| Compound | Space group | Case | Functional | Remark | Result |
|---|---|---|---|---|---|
| HfWMo2N4 | C2/m | +2% biaxial strain in the (001) plane | r²SCAN | - | density of states within about 0.2 eV of the Fermi level 0.342 states/eV per atom; energy relative to the unstrained cell 18.57 meV/atom; mean in-plane stress, positive in tension 13.88 GPa |
| B2 cobalt monosilicide | - | - | GGA-PBE | - | density of states within about 0.2 eV of the Fermi level 0.829 states/eV per atom; mean Fermi velocity 2.491 10⁵ m/s; spin polarisation near the Fermi level -57.83 %; largest spin moment on one atom 0.604 μB |
| monoclinic HfZr3Si3Ge | Pm | - | GGA-PBE | - | density of states within about 0.2 eV of the Fermi level 0.256 states/eV per atom |
| rhombohedral GeSb2Se4 | R-3m | - | DFT-LDA | doubtful | density of states within about 0.2 eV of the Fermi level 0.286 states/eV per atom |
| orthorhombic ZrNbTa2Si2 | Amm2 | pressurized to 6 GPa | SCAN | - | density of states within about 0.2 eV of the Fermi level 0.636 states/eV per atom |
| hexagonal iron selenide (FeSe) | P63mc | - | RPBE | not the ground state | density of states within about 0.2 eV of the Fermi level 1.841 states/eV per atom; spin polarisation near the Fermi level -76.41 %; largest spin moment on one atom 3.157 μB |
| tetragonal HfZr2Nb2N5 | I4mm | pressurized to 20 GPa | GGA-PBEsol | - | density of states within about 0.2 eV of the Fermi level 0.316 states/eV per atom |
| 1T-tantalum diselenide | P-3m1 | under biaxial strain of -3% in the (0001) plane, other dimensions fixed | DFT-LDA | - | density of states within about 0.2 eV of the Fermi level 0.445 states/eV per atom; mean Fermi velocity 6.571 10⁵ m/s |